First-principles data

amorphous InGaZnO4 (quenching rate = 270 K/ps) with one O atom replaced by N, charge -1, as a nitride ion, with N bonded to Ga at 1.88 Å, Ga at 1.89 Å, Zn at 1.98 Å, In at 2.14 Å by r²SCAN (remark: a learned potential made the glass) -> harmonic frequency of the defect's highest localized mode with the host clamped 736 1/cm, Bader effective charge of that N -1.61 e